Computed values

1. bare Mo(110) surface relative to amorphous Ta<sub>2</sub>O<sub>5</sub> with 4.7 OH nm⁻², initial uptake of MoO2Br2 with no inhibitor, precursor at 10 Pa: transition-state theory on optB88-vdW//r2SCAN+rVV10 (no better than guessing on published processes) (remark: r2SCAN+rVV10 missed its lab check on sticking probabilities; first steps on ideal surfaces, not a film's selectivity; one patch of a glass that a learned potential made; the slab has a lower form; this approach missed its lab check on selectivity; uptake on Mo(110) may be too high) log10 of the uptake rate on Mo(110) over that on Ta2O5 (250 °C) 0.0, log10 of the uptake rate on Mo(110) over that on Ta2O5 (400 °C) 0.0, log10 of the uptake rate on Mo(110) over that on Ta2O5 (550 °C) 0.2